Calculated properties

formula; space group; method; result
BaAg4Zn4; I4/m; r2SCAN; "Ba-site Vzz 6.89 ×10²¹ V/m²; Ba-site field-gradient asymmetry parameter 0.00; Ba NQCC (absolute value) 39.3 MHz; Ba NQR frequency ν_NQR (highest line) 19.7 MHz; Ag-site Vzz 3.93 ×10²¹ V/m²; Ag-site field-gradient asymmetry parameter 0.54"
KO9U3; Cmmm, no. 65; r2SCAN+U; "K-site Vzz 4.75 ×10²¹ V/m²; K-site field-gradient asymmetry parameter 0.05; K NQCC (absolute value) 6.93 MHz; K NQR frequency ν_NQR (highest line) 3.46 MHz"
Cs2Li2HfTe4; C222; r2SCAN+rVV10; "Cs-site Vzz -2.97 ×10²¹ V/m²; Cs-site field-gradient asymmetry parameter 0.70; Cs NQCC (absolute value) 0.246 MHz; Cs NQR frequency ν_NQR (highest line) 0.050 MHz; Hf-site Vzz 1.60 ×10²¹ V/m²; Hf-site field-gradient asymmetry parameter 0.16"
La3Rh; Cmcm; r2SCAN; "Rh-site Vzz 8.80 ×10²¹ V/m²; Rh-site field-gradient asymmetry parameter 0.38"
F6MgMnNi; P-31c, no. 163; r2SCAN+U; "Mg-site Vzz 0.41 ×10²¹ V/m²; Mg-site field-gradient asymmetry parameter 0.00; Mg NQCC (absolute value) 1.97 MHz; Mg NQR frequency ν_NQR (highest line) 0.590 MHz; Ni-site Vzz 0.087 ×10²¹ V/m²; Ni-site field-gradient asymmetry parameter 0.00"
Ba4HPS2; Imma, no. 74; r2SCAN+rVV10; "P-site Vzz -0.94 ×10²¹ V/m²; P-site field-gradient asymmetry parameter 0.55; H-site Vzz 0.014 ×10²¹ V/m²; H-site field-gradient asymmetry parameter 0.21; H NQCC (absolute value) 0.0009 MHz; H NQR frequency ν_NQR (highest line) 0.0008 MHz"
Ca3In3PdSi2; P-62m, no. 189; r2SCAN; "Ca-site Vzz -0.65 ×10²¹ V/m²; Ca-site field-gradient asymmetry parameter 0.85; Ca NQCC (absolute value) 0.639 MHz; Ca NQR frequency ν_NQR (highest line) 0.126 MHz; Pd-site Vzz 4.61 ×10²¹ V/m²; Pd-site field-gradient asymmetry parameter 0.00"
Br6Cs2HgTe; Fm-3m, no. 225; r2SCAN+rVV10; "Cs-site Vzz 0.00 ×10²¹ V/m²; Hg-site Vzz 0.00 ×10²¹ V/m²; Te-site Vzz 0.00 ×10²¹ V/m²; Br-site Vzz 38.5 ×10²¹ V/m²; Br-site field-gradient asymmetry parameter 0.00; Br NQCC (absolute value) 288 MHz"
Ba2Pt3AuSn4; P-4m2; r2SCAN; "Ba-site Vzz 2.01 ×10²¹ V/m²; Ba-site field-gradient asymmetry parameter 0.42; Ba NQCC (absolute value) 11.5 MHz; Ba NQR frequency ν_NQR (highest line) 5.91 MHz"
Ir4Mo2Ni3; C2/m, no. 12; r2SCAN; "Mo-site Vzz 3.19 ×10²¹ V/m²; Mo-site field-gradient asymmetry parameter 0.80; Mo NQCC (absolute value) 1.70 MHz; Mo NQR frequency ν_NQR (highest line) 0.464 MHz"
MgAg2In; P63/mmc; r2SCAN; "In-site Vzz 19.1 ×10²¹ V/m²; In-site field-gradient asymmetry parameter 0.00; In NQCC (absolute value) 356 MHz; In NQR frequency ν_NQR (highest line) 59.3 MHz"
Rb3Au2TlSb2; Pm; r2SCAN+rVV10; "Tl-site Vzz -8.00 ×10²¹ V/m²; Tl-site field-gradient asymmetry parameter 0.85"
AgAl3Ba2; Cm, no. 8; r2SCAN; "Ag-site Vzz 9.97 ×10²¹ V/m²; Ag-site field-gradient asymmetry parameter 0.36"
AuBaScSe3; P21/m, no. 11; r2SCAN+rVV10; "Ba-site Vzz 3.50 ×10²¹ V/m²; Ba-site field-gradient asymmetry parameter 0.84; Ba NQCC (absolute value) 20.0 MHz; Ba NQR frequency ν_NQR (highest line) 11.1 MHz; Sc-site Vzz -1.54 ×10²¹ V/m²; Sc-site field-gradient asymmetry parameter 0.72"
Ba2Br5Cs; P21/c, no. 14; r2SCAN+rVV10; "Cs-site Vzz 4.35 ×10²¹ V/m²; Cs-site field-gradient asymmetry parameter 0.32; Cs NQCC (absolute value) 0.361 MHz; Cs NQR frequency ν_NQR (highest line) 0.077 MHz"
Al3Au2Sc3; P-62m, no. 189; r2SCAN; "Sc-site Vzz 2.52 ×10²¹ V/m²; Sc-site field-gradient asymmetry parameter 0.75; Sc NQCC (absolute value) 13.4 MHz; Sc NQR frequency ν_NQR (highest line) 2.70 MHz; Al-site Vzz -1.94 ×10²¹ V/m²; Al-site field-gradient asymmetry parameter 0.48"
As2C2Hf3Ta; P3m1, no. 156; r2SCAN; "Ta-site Vzz -6.00 ×10²¹ V/m²; Ta-site field-gradient asymmetry parameter 0.00; Ta NQCC (absolute value) 460 MHz; Ta NQR frequency ν_NQR (highest line) 98.5 MHz"
Al4CuRh5; P4/mmm, no. 123; r2SCAN; "Cu-site Vzz 0.61 ×10²¹ V/m²; Cu-site field-gradient asymmetry parameter 0.00; Cu NQCC (absolute value) 3.23 MHz; Cu NQR frequency ν_NQR (highest line) 1.61 MHz"
Ti2Co2In; Immm; r2SCAN; "Ti-site Vzz -1.65 ×10²¹ V/m²; Ti-site field-gradient asymmetry parameter 0.59; Ti NQCC (absolute value) 9.86 MHz; Ti NQR frequency ν_NQR (highest line) 2.03 MHz; Co-site Vzz 1.96 ×10²¹ V/m²; Co-site field-gradient asymmetry parameter 0.56"
Br6CaLaRb; P-31c, no. 163; r2SCAN+rVV10; "Br-site Vzz -5.76 ×10²¹ V/m²; Br-site field-gradient asymmetry parameter 0.27; Br NQCC (absolute value) 43.0 MHz; Br NQR frequency ν_NQR (highest line) 21.8 MHz"
Cl6Cs2GeMn; Fm-3m, no. 225; r2SCAN+U+rVV10; "Cl-site Vzz 11.4 ×10²¹ V/m²; Cl-site field-gradient asymmetry parameter 0.00; Cl NQCC (absolute value) 22.6 MHz; Cl NQR frequency ν_NQR (highest line) 11.3 MHz"
CaYAuSe3; Cmcm; r2SCAN; "Ca-site Vzz -1.12 ×10²¹ V/m²; Ca-site field-gradient asymmetry parameter 0.71; Ca NQCC (absolute value) 1.11 MHz; Ca NQR frequency ν_NQR (highest line) 0.225 MHz; Y-site Vzz 3.36 ×10²¹ V/m²; Y-site field-gradient asymmetry parameter 0.20"
CuSnTe2; P2/m, no. 10; r2SCAN+rVV10; "Cu-site Vzz 0.87 ×10²¹ V/m²; Cu-site field-gradient asymmetry parameter 0.04; Cu NQCC (absolute value) 4.64 MHz; Cu NQR frequency ν_NQR (highest line) 2.32 MHz"
La2Mg3Zn3Ge3; P-62m; r2SCAN; "La-site Vzz -7.37 ×10²¹ V/m²; La-site field-gradient asymmetry parameter 0.00; La NQCC (absolute value) 36.7 MHz; La NQR frequency ν_NQR (highest line) 7.87 MHz; Mg-site Vzz -1.00 ×10²¹ V/m²; Mg-site field-gradient asymmetry parameter 0.48"